First-principles data

Compound	Space group	System	Functional	Remark	Result
Zn<sub>2</sub>STe	P3m1, trigonal	(11-20) slab, 6.1 Å thick	DFT-LDA	doubtful: it includes the strain energy of another functional's geometry	surface energy 0.4 J/m2
Bi<sub>4</sub>I<sub>3</sub>Br	Cm, monoclinic	-	MACE-MPA-0+D3(BJ) (machine-learned potential)	-	volume 39 Å³/atom
Zr<sub>5</sub>C<sub>2</sub>N<sub>3</sub>	R-3m, rhombohedral	Hf replacing Zr (site 3 of 3), dopant: Hf, 6.67%	GGA-PBEsol	-	density of states within about 0.4 eV of the Fermi level 0.259 states/eV per atom
Al<sub>4</sub>SbAs<sub>2</sub>P	P-42m, tetragonal	-	GGA-PBEsol	doubtful: it includes the strain energy of another functional's geometry	energy of mixing from Al4Sb3P and Al4As3P in the P-43m structure 20.83 meV/atom